Calculated properties

Crystal	Case	Theory	Lowest optical phonon frequency at Γ (imaginary shown as negative) [1/cm]	Mean clamped-ion dielectric constant	Polarization-averaged long-wavelength refractive index	Δn (ne − no)	measured
scheelite-type MoO4Sr	(001)-plane biaxial strain: +0.75%	PBEsol	93.22	3.727	1.931	0.005	unstrained MoO4Sr (scheelite, I41/a): refractive index = 1.94 (single crystal)